First-principles data

## Mg2Pb3SSe4 (space group R3m)
vdW-DF-C09 results
CBM effective mass: 0.76 m0

## orthorhombic InGaSSe (space group Pmn21), under biaxial strain of +2% in the (001) plane, other dimensions fixed
r²SCAN results
average nearest-neighbor distance: 2.450 angstrom
minimum distance from S to its nearest neighbors: 2.404 angstrom
longest S bond length in the first coordination shell: 2.547 angstrom

## Mn4Ni5 (space group I4/mmm)
MACE-MPA-0 (machine-learned potential) results
remark: not the ground state
atomic volume: 11.8 Å³ per atom

## tetragonal Mg2Au5P2 (space group P4/mmm), in the unit cell of Mg2Pd5P2
r²SCAN results
average nearest-neighbor distance: 2.463 angstrom
mean distance between the Au site and its first-shell neighbors: 2.694 angstrom

## monoclinic Mn2Fe2PdNi3 (space group C2/m)
PET-OMat-S (machine-learned potential) results
bulk modulus: 122 GPa

## NiAu2 (space group Cmmm)
r²SCAN results
c-axis lattice parameter: 3.674 angstrom
calculated density: 16.42 g/cm^3
average nearest-neighbor distance: 2.683 angstrom

## Ti4MoGeSi2 (space group Imm2)
HSE results
atomic volume: 14.9 Å³ per atom

## monoclinic TiSnS2Se2 (space group Cm)
r²SCAN results
remark: doubtful: it includes the strain energy of another functional's geometry
ΔH_f: -0.87 eV per atom